At the HSE06 ΔSCF on r2SCAN geometries level, an O atom (neighbours Ga at 1.86 Å (which has 4 O), Zn at 1.95 Å (4 O), Zn at 2.06 Å (4 O), Ga at 2.20 Å (4 O); 2.41 Å from the defect) at interstitial H (charge -1; as H on metal; nearest metals Ga at 1.6 Å, Zn at 2.3 Å, Zn at 2.5 Å, In at 3.1 Å and Ga at 3.1 Å) in amorphous InGaZnO4 (cooled at 270 K/ps) (remark: not checked against measurements; a learned potential made the glass; usually not the lowest form at this charge; without the cell's charged background, about 0.2 eV higher per unit of positive charge) shows an O 1s core-level shift (CLS) from the mean O binding energy in the pristine film of -0.06 eV.
At the RPBE//r2SCAN+rVV10 level, the etch step (*O)2SiF2 + Cl2(g) → (*O)SiClF2 + *OCl (Cl2 breaking the Si-O back bond) on SiO2(0001) (α-quartz, 9.7 geminal SiOH/nm²) (in-plane cell area of 1.44 nm²) (remark: r2SCAN+rVV10 missed its lab check on barriers; a ligand bridges two atoms, which the equation doesn't show; a lower path may exist) shows an energy barrier for the reverse reaction of 0.20 eV.